Simulation summary

crystal  space group  functional  result
VWCr14  Cmmm  r²SCAN  N_3d(EF) of V in states/(eV·V atom) 0.49; N_5d(EF) of W in states/(eV·W atom) 0.25; N_3d(EF) of Cr in states/(eV·Cr atom) 0.11
Ca4Rh7Bi6  Im-3m  r²SCAN  ε2^inter(3 eV) 7.6; ε2^inter(5 eV) 7.7
CsMnGaF6  Imma  r²SCAN+U  energy above the ground-state hull 7 meV/atom; volumetric mass density 4.26 g/cm^3
Na3Mg2IrO6  C2/m  r²SCAN  average volume per atom 10.7 Å³/atom
Tl3(SeO4)2  R-3m  r²SCAN+rVV10  ratio of absorption cross-section to particle volume for a small sphere suspended in water at wavelengths of 400 to 700 nm 2.0 μm²/μm³; ratio of absorption cross-section to particle volume for a small sphere suspended in water at wavelengths of 700 to 1350 nm 1.0 μm²/μm³
Hf2PtZn  P4/mmm  r²SCAN  average volume per atom 17.9 Å³/atom
CdS2O7  P21/c  r²SCAN + SOC  hole-band spin splitting 0.00 meV; VB spin-splitting coefficient α 0.00 eV Å; conduction-band spin splitting 0.00 meV; SOC-induced spin-splitting parameter α (conduction band) 0.00 eV Å
SrCd2Cl6  P-31m  r²SCAN+rVV10  me* (∥ ab) 0.42 m0; electron effective mass along the c axis 0.44 m0
LuAlO3  Cmcm  r²SCAN  number of 5d electrons per lutetium atom in filled states 1.1; occupied Lu 5d band centre relative to the VBM -3.07 eV; number of 4f electrons per lutetium atom in filled states 14; occupied Lu 4f band centre relative to the VBM -2.04 eV; number of 3p electrons per aluminum atom in filled states 0.7; occupied Al 3p band centre relative to the VBM -3.70 eV
Y3Fe2Ge7  Cmmm  r²SCAN  density of states at the Fermi level 0.49 per eV per atom
Sc2HfTiAs4  P2/m  r²SCAN  computed E_gap 0.00 eV
Ba2RhIn2  C2/m  r²SCAN  single-crystal elastic constant C46 -0.7 GPa
Ti5Ga4  P63/mcm  r²SCAN  average atomic basin volume of titanium from Bader analysis 12.0 Å³; average atomic basin volume of gallium from Bader analysis 21.0 Å³
Co5MnS8  F-43m  r²SCAN  single-crystal elastic constant C11 171 GPa; single-crystal elastic constant C12 73.3 GPa; single-crystal elastic constant C44 62.5 GPa
LuOs2Si2  I4/mmm  r²SCAN  number of 3p electrons per silicon atom in filled states 2.8; normalized first moment of the occupied Si 3p projected density of states about EF -4.15 eV
FrAlP2S7  C2  r²SCAN+rVV10  P–S nearest-neighbor distance 2.02 Å; Al–S nearest-neighbor distance 2.41 Å; Fr–S nearest-neighbor distance 3.58 Å